Simulation summary

[r2SCAN+rVV10 with HSE06 band edges] P63mc BeO(11-20) on Fm-3m LiF(100): hole barrier from BeO into LiF = 1.78 eV, electron barrier from LiF into BeO = -0.472 eV
[r2SCAN+rVV10 with HSE06 band edges] Fm-3m LiF(100)/Fm-3m Ba2MgWO6(100) heterojunction: hole barrier from LiF into Ba2MgWO6 = -2.45 eV, electron barrier from Ba2MgWO6 into LiF = 5.11 eV